ordered PdSi₀.₅Ge₀.₅S₃ (Cm) was studied in r2SCAN+rVV10, where its mean separation ⟨d⟩ between germanium and its 4 closest neighbors equals 2.229 angstrom and its mean separation ⟨d⟩ between silicon and its 4 closest neighbors equals 2.149 angstrom. ordered Cu₂Sn₀.₅Ge₀.₅S₃ (Cm) was studied in DFT-r2SCAN, where its mean separation ⟨d⟩ between germanium and its 4 closest neighbors equals 2.289 angstrom and its mean separation ⟨d⟩ between tin and its 4 closest neighbors equals 2.454 angstrom. ordered Si₀.₅Ge₀.₅ (P2₁) was studied in DFT-r2SCAN, where its mean separation ⟨d⟩ between germanium and its 4 closest neighbors equals 2.444 angstrom and its mean separation ⟨d⟩ between silicon and its 4 closest neighbors equals 2.419 angstrom. ordered Si₁.₇₅Ge₁.₂₅P₄ (P1) was studied in DFT-r2SCAN, where its mean separation ⟨d⟩ between germanium and its 4 closest neighbors equals 2.335 angstrom. Within r2SCAN+rVV10, GeIn₄Pb₃Te₄ (Cm) is found to have a mean separation ⟨d⟩ between germanium and its 4 closest neighbors of 2.680 angstrom and a mean separation ⟨d⟩ between lead and its 4 closest neighbors of 2.827 angstrom. thortveitite-type Sc2Ge2O7 (C2/m) was studied in DFT-HSE06, where its mean separation ⟨d⟩ between germanium and its 4 closest neighbors equals 1.745 angstrom. ordered Sn₀.₁₂₅Ge₀.₁₂₅Si₀.₇₅ (Pm) was studied in DFT-r2SCAN, where its mean separation ⟨d⟩ between germanium and its 4 closest neighbors equals 2.469 angstrom and its mean separation ⟨d⟩ between tin and its 4 closest neighbors equals 2.554 angstrom. GeO₂ (C2) was studied in DFT-r2SCAN, where its mean separation ⟨d⟩ between germanium and its 4 closest neighbors equals 1.743 angstrom. Within DFT-r2SCAN, ordered Sn₀.₂₅Si₀.₂₅Ge₀.₅ (Pm) is found to have a mean separation ⟨d⟩ between germanium and its 4 closest neighbors of 2.529 angstrom and a mean separation ⟨d⟩ between silicon and its 4 closest neighbors of 2.486 angstrom. ordered Si₀.₇₅Ge₀.₂₅S₁.₅Se₀.₅ (P1) was studied in r2SCAN+D3(BJ), where its mean separation ⟨d⟩ between germanium and its 4 closest neighbors equals 2.255 angstrom. Within DFT-HSE06, Si3GeO8 (P1) is found to have a mean separation ⟨d⟩ between germanium and its 4 closest neighbors of 1.727 angstrom.